Computed values

Task: estimate the r²SCAN result for the GaRhLa2(010) surface in P21/m, monoclinic (thickness t = 7.8 Å).
Answer: vacuum work function 2.85 eV

Q: What does PBEsol+SOC give for the Hg2U(10-11) surface in P6/mmm, hexagonal (thickness t = 9.8 Å)?
A: The vacuum work function is 4.00 eV.

Task: estimate the BLYP result for the ScYLa2(11-20) surface in R3m, rhombohedral (thickness t = 7.0 Å).
Answer: vacuum work function 1.68 eV

Q: What does rMS-RPBEl give for the HfBaAs2(11-20) surface in P63/mmc, hexagonal (thickness t = 10.0 Å)?
A: The vacuum work function is 3.04 eV.